At the GGA-PBEsol level, Mn₃Fe₃Ge₂ in P6̄m2 shows an energy of formation of -0.1 eV per atom.

At the PET-OMat-S (machine-learned potential) level, MoWGe₂Si₂ in Cmmm (superlattice period 1 + 1) shows an energy of formation of -0.2 eV per atom.

According to PET-OMat-S (machine-learned potential), Fe2NiPtB4 in Pm (2 + 2 superlattice) has an energy of formation of -0.2 eV per atom.

At the LDA level, Sb₂SSeI₂ in Pmn2₁ (remark: doubtful: it includes the strain energy of another functional's geometry) shows an energy of formation of -0.5 eV per atom.

According to PET-OMat-S (machine-learned potential), Ga₄P₂AsSb in I4̄ has an energy of formation of -0.3 eV per atom.

At the PET-OMat-S (machine-learned potential) level, SnNi₃ in Pmmn shows an energy of formation of -0.2 eV per atom. Experiment gives SnNi3 (LT, P63/mmc) a formation enthalpy of -93.8 kJ/mol, or -0.243 eV/atom (298 K).

At the GGA-PBE level, Pb5SnS6 in C2/m (remark: doubtful: it includes the strain energy of another functional's geometry) shows an energy of formation of -0.5 eV per atom.

At the GGA-PBEsol level, CoCuAl2 in P21 shows an energy of formation of -0.4 eV per atom.

At the AM05 level, TiNbSiGe in Pmm2 shows an energy of formation of -0.5 eV per atom.

At the LDA level, HfTiSe2TeS in P3m1 (1 + 1 superlattice) (remark: doubtful: it includes the strain energy of another functional's geometry) shows an energy of formation of -1.2 eV per atom.

According to MACE-MPA-0 (machine-learned potential), TiNbRu₂ in P4/mmm has an energy of formation of -0.5 eV per atom.

According to r²SCAN, YMnCo in Imma (remark: doubtful: it includes the strain energy of another functional's geometry) has an energy of formation of 0.0 eV per atom.

At the PET-MAD-S 1.6+D3(BJ) (machine-learned potential) level, a free-standing 2D crystal of MoS₂ shows an energy of formation of -1.0 eV per atom.

According to SCAN, HfZrV₄ in Pmma (superlattice period 2 + 2) (remark: doubtful: it includes the strain energy of another functional's geometry) has an energy of formation of 0.0 eV per atom.

At the PET-OMAD-S (machine-learned potential) level, ScBN₂ in P3m1 shows an energy of formation of -0.8 eV per atom.

According to rev-vdW-DF2, a free-standing 2D crystal of Ge₂SbBiSe₅ has an energy of formation of -0.3 eV per atom.